First-principles data

monoclinic K8Sr4Hg4BiSb3As4 in Pm, No. 6; r2SCAN+rVV10; G-modulus: 16 GPa
monoclinic Si2As2O7 in C2, No. 5; G0W0 with spin-orbit coupling; calculated Eg: 7.64 eV
Ru2AlGe in Fm-3m, (110) surface; r2SCAN meta-GGA; vacuum work function: 4.72 eV
zircon scandium vanadate, temperature: 300; HSE06 hybrid DFT; κL along the highest-κL direction (BTE, HSE06, 300 K): 3.60 W/(m·K); isotropic average of κl at 300 K in the absence of isotopic disorder (HSE06 Boltzmann transport calculation): 3.57 W/(m·K); τ_4ph⁻¹/τ_tot⁻¹ for heat-carrying phonons at T = 300 K (HSE06, Boltzmann equation): 14.8 %; phonon mean free path at 50% cumulative lattice thermal conductivity at 300 K (BTE, HSE06): 2.6 nm; phonon thermal conductivity along a at 300 K from the BTE with HSE06 force constants: 3.60 W/(m·K); κ_lat along the b axis at 300 K from the phonon Boltzmann equation in HSE06: 3.60 W/(m·K)
orthorhombic Mg3Zr9C2N10 in Cmmm, No. 65; r2SCAN meta-GGA; intermediate-to-maximum principal plasma frequency ratio: 0.93; solar absorption efficiency of a flat surface: 52 %; visible light transmittance of a film 200 nm thick: 8 %; plasmonic quality factor −ε1/ε2 at 555 nm: 0.00; reflectance at 555 nm: 8 %; difference in %R between polarizations (λ = 555 nm): 1 points
tetragonal LiHf3N4 (lithium hafnium nitride) in I4/mmm, No. 139; r2SCAN meta-GGA; minimum plasma energy over polarizations: 4.13 eV; intermediate-to-maximum principal plasma frequency ratio: 1; solar absorption efficiency of a flat surface: 49 %; visible light transmittance of a film 10 nm thick: 89 %; plasmonic quality factor −ε1/ε2 at 633 nm: 0.00; reflectance at 633 nm: 21 %
cubic In7Si2O8(311) slab in Fm-3m, No. 225; DFT (PBEsol) (remark: perhaps lowered by a distortion); E_surf: 0.26 J/m²
cubic intermetallic Cu4ZnSn in F-43m, No. 216; r2SCAN, Reuss's bound at 300 K; r2SCAN Reuss-averaged bulk modulus at 300 K: 112.9 GPa
hexagonal AlSi2ON3(10-10) slab in P63/m, No. 176; r2SCAN meta-GGA; E_surf: 2.62 J/m²
tetragonal Ga2BiSb (gallium bismuth antimonide) in I-42d, No. 122; r2SCAN+rVV10, with independent particles; extinction coefficient κ of the film at a wavelength of 365 nm: 2.57; thin-film refractive index (n) at λ = 365 nm: 4.00
orthorhombic magnesium silicon arsenide (MgSiAs2) in Pna21, No. 33; r2SCANh (remark: without LO-TO splitting); highest Γ-point phonon frequency: 414 cm⁻¹
orthorhombic lithium aluminide (LiAl) in Pmma, No. 51; r2SCAN meta-GGA; incompressibility: 42 GPa
β-silver molybdate, temperature: 900, bands: hse06, carriers: electrons, doping: 19; r2SCAN's bands fitted to HSE06's (with spin-orbit coupling); input bandgap (HSE06+SOC): 3.57 eV
Na5Mn2AlF12 in P-1, (112) surface; r2SCAN+U; valence band maximum below the vacuum level: 4.88 eV
cubic nitrosonium hexafluorophosphate ((NO)(PF6)) in Pa-3, No. 205; r2SCAN+rVV10; cell volume per atom: 11.5 A^3/atom
rhombohedral GaAl4N5 (gallium aluminum nitride) in R3m, No. 160; HSE06 hybrid DFT; calculated Eg (direct): 4.55 eV; calculated energy gap including spin-orbit interaction: 4.11 eV; volumetric mass density: 3.88 g/cm^3; decomposition energy ΔEd (compound minus competing phases): 27 meV atom⁻¹
tetragonal CuAuGaAlTe4 in I-4, No. 82; r2SCAN meta-GGA; formation energy: -0.34 eV per atom
monoclinic Sr3PbHf4Ge4O20 in C2, No. 5; r2SCAN meta-GGA; incompressibility: 112 GPa
tetragonal Al2Te5 (aluminum telluride) in I4/m, No. 87, gap: HSE06, wavelength: 280, period: 100, width: 30, height: 150; Meep, on r2SCAN+rVV10 with the gap of HSE06; extinction ratio of the wire-grid polariser at a wavelength of 280 nm: 28.9 dB; wire grid polarizer transmission (280 nm): 51 %
rhombohedral Hf6WO6N6(31-42) slab in R-3, No. 148; r2SCAN meta-GGA; valence band maximum below the vacuum level: 5.12 eV
Nd2B3C2 in Cmmm; r2SCAN meta-GGA (remark: 4f moments left out); net spin moment: 0.00 μ_B/atom
trigonal Sr3Ca2Pt4Zn2P6 in P-3m1, No. 164; r2SCAN, from the Fermi surface; mean free-carrier plasma frequency ωpl: 4.38 eV
cubic Ba2MgUO6 (barium magnesium uranium oxide) in Fm-3m, No. 225; r2SCAN meta-GGA; volumetric mass density: 7.12 g/cm^3; decomposition energy ΔEd (compound minus competing phases): -18 meV atom⁻¹; cohesive energy: 6.14 eV per atom
orthorhombic Sr2Bi2O7 (strontium bismuth oxide) in Imma, No. 74; r2SCAN meta-GGA; cell volume per atom: 15.2 A^3/atom
tetragonal MgSnTe2 (magnesium tin telluride) in P4/mmm, No. 123; HSE06 hybrid DFT; calculated Eg: 0.00 eV
rhombohedral Ti2PTe2 in R-3m, No. 166; r2SCAN+rVV10; cell volume per atom: 22.1 A^3/atom
CaMo5O8 in P21/c; r2SCAN meta-GGA; formation energy: -2.14 eV per atom
tetragonal HgZnTe2 (mercury zinc telluride) in I-42d, No. 122; Boltzmann equation in r2SCAN; Wigner coherence term as a fraction of the total lattice thermal conductivity at 300 K (r2SCAN, Boltzmann transport): 8.02 %; anisotropy factor κ_lat(max)/κ_lat(min) at T = 300 K from the BTE with the r2SCAN meta-GGA: 1.10; smallest principal value of the lattice thermal conductivity tensor at 300 K from the Boltzmann transport equation with r²SCAN: 1.03 W/(m·K); r2SCAN Boltzmann-equation mean phonon linewidth relative to frequency at 300 K: 4.03 %; average κL at 300 K (BTE, r2SCAN): 1.07 W/(m·K)
monoclinic intermetallic FeCo4Ga in C2/m, No. 12; r2SCAN, Reuss's bound at 300 K; r2SCAN Reuss-averaged bulk modulus at 300 K: 172.3 GPa
orthorhombic Al4GeSiAs4 in Pmn21, No. 31; HSE06 hybrid DFT; calculated Eg (direct): 1.56 eV; volumetric mass density: 3.73 g/cm^3; decomposition energy ΔEd (compound minus competing phases): 31 meV atom⁻¹
rhombohedral CaYTa2O3N3(0001) slab in R3, No. 146; r2SCAN meta-GGA; E_surf: 1.68 J/m²
ZnAl5Si in R3m; r2SCAN meta-GGA; net spin moment: 0.00 μ_B/atom